At the rev-vdW-DF2//r2SCAN+rVV10 level, the reaction O-H* + HfCl4 → O-HfCl3* + HCl at a full inhibitor layer of (dimethylamino)trimethylsilane (bound by SiMe3(NMe2) + H* → SiC3H9* + C2H7N; 2.8 per nm²), less one molecule per cell, on amorphous SiO2 surface bearing 4.1 OH groups per nm² (supercell area of 1.45 nm²) (remark: not checked against measurements; one patch of a glass that a learned potential made; the slab has a lower form) shows a transition-state energy (relative to the separated reactants) of -0.07 eV, an activation barrier (from the adsorbed state) of 0.60 eV, a shift of the transition-state energy by the inhibitor (inhibited less uninhibited surface, each at its best site) of 0.40 eV, a reaction energy (from the separated reactants to the adsorbed products) of -0.36 eV and a reaction energy (from the separated reactants to the separated products) of 0.03 eV. At the r2SCAN+rVV10 level, aniline adsorbed on Mo(110), with half a layer of O in threefold hollows (2×1) (adsorbed as the whole molecule, 0.89 per square nanometre) shows a shortest bond from adsorbate N to surface Mo of 2.40 Å, a largest change in C-N bond length on adsorption of 0.047 Å and a largest change in N-H bond length on adsorption of 0.011 Å. At the PBEsol ΔSCF on r2SCAN+rVV10 geometries level, an F atom (bonded to 3 Rh of the surface) of adsorbed atomic F on clean Rh(111) surface (adsorbate coverage of 1.01 per nm²) (remark: not checked against measurements) shows a core-level F 1s binding-energy shift (relative to F bonded to H in gaseous HF, after adding the adsorbate-free surface's work function) of -6.14 eV. According to r²SCAN, the Fe_Si defect in 4H-silicon carbide (4H, Si(h) site, charge state -1, 5 unpaired electrons) has an on-site force constant of Fe (softest direction) of 17.2 eV/Å², an on-site force constant of Fe (intermediate direction) of 17.8 eV/Å² and an on-site force constant of Fe (stiffest direction) of 17.8 eV/Å².